According to r2SCAN, SnC (P6_3mc) (pressurized to 16 GPa) has a V/N of 14.6 Å3/atom.